First-principles data

Sn2Ge3 (space group No. 44) was studied in SevenNet-l3i5 (machine-learned potential), where its volume equals 28.1 Å³ per atom.

BiSbS3 (space group No. 11) was studied in PET-OMAD-S (machine-learned potential), where its volume equals 24.6 Å³ per atom.

NaInTiF6 (space group No. 149) was studied in HISS (remark: without LO-TO splitting), where its top optical phonon equals 612 cm⁻¹.

Within DFT (PBEsol), Sr2AsCl (space group No. 166) is found to have a mean electron mass of 0.43 electron masses.